DFT results

Compound  Symmetry  System  Method  Result
Ti₃YN  Pm3̄m  -  SevenNet-l3i5 (machine-learned potential)  bulk modulus K 94 GPa
Mo₃WS₅Se₃  P3m1  (0001)-plane biaxial strain: -0.8%  MACE-MPA-0+D3(BJ) (machine-learned potential)  strain energy Es 2.214 meV atom⁻¹; mean in-plane stress σ∥ (positive = tensile) -2.417 GPa